DFT results

According to r2SCAN, B3AlNP3 (space group Amm2) has a V/N of 11.8 Å^3/atom.

At the CHGNet 0.3.0 (machine-learned potential) level, CuAu-type GaInP2 (ε_biax = +2.4% in the (001) plane, all other strains zero) shows a strain energy per atom of 10.28 meV per atom and an average in-plane stress (tensile positive) of 2.582 GPa.

At the TASK level, Al3Ga5S3Se5 (space group P3m1) (at p = 3 GPa) shows a hole effective mass (harmonic mean over directions) of 0.608 m_0.

According to rev-vdW-DF2, As4C5 (space group R3c) has a hole effective mass (harmonic mean over directions) of 0.713 m_0.

According to r2SCAN, AgAuO6Pb4 (space group Cmcm) (at p = 20 GPa) has a V/N of 13.9 Å^3/atom.

At the HSE06 level, Al4As5In2P (space group P3m1) shows a V/N of 24.2 Å^3/atom.

At the LDA level, ClF3PdTl2 (space group Amm2) shows a computed bandgap energy of 1.01 eV.

According to r2SCAN-L, BaF6Os (space group R-3) has a net spin moment of 0.25 μB/atom.